Simulation summary

| Crystal | Space group | Case | Functional | Remark | Result |
|---|---|---|---|---|---|
| Cd4MgZn3Te8 | I-4m2 | - | RPBE | - | hole effective mass (harmonic mean over directions) 0.195 m_e; alloy formation enthalpy from the P-4m2 parent compounds CdZnTe2 and CdMgTe2 2.197 meV/atom |
| Mo3SeS2Te3 | - | ultrathin sheet | rSCAN | - | hole effective mass (harmonic mean over directions) 8.822 m_e |
| CsKAgSbCl6 | F-43m | - | DFT (r2SCAN) | - | hole effective mass (harmonic mean over directions) 0.401 m_e; highest Gamma-point phonon wavenumber of the calculated cell 276.4 cm^-1 |
| Si2GeO6 | C2 | - | DFT-PBEsol | doubtful | hole effective mass (harmonic mean over directions) 3.356 m_e |
| ScAlB2N4 | Pm | - | DFT (r2SCAN) | doubtful | hole effective mass (harmonic mean over directions) 1.712 m_e |
| InGaS3 | R32 | - | DFT-PBE | - | hole effective mass (harmonic mean over directions) 0.639 m_e |
| In2Al3As2P3 | Cm | - | PBE+D3 | - | hole effective mass (harmonic mean over directions) 0.383 m_e |
| Sc3Y2AlN6 | C2 | - | DFT-PBE | - | hole effective mass (harmonic mean over directions) 0.702 m_e; Voigt–Reuss–Hill shear modulus 107.7 GPa; VRH Young's modulus 264.2 GPa; highest Gamma-point phonon wavenumber of the calculated cell 616.1 cm^-1; alloy formation enthalpy from the C2 parent compounds ScYN2 and ScAlN2 54.94 meV/atom |